First-principles data

HSE06 predicts that a neutral Se vacancy in a sheet of Bi2S2Se (35-atom cell) has a theoretical largest spacing between adjacent energy levels near the Fermi level of 0.939 eV and a theoretical highest occupied to lowest unoccupied eigenvalue gap of 0.883 eV.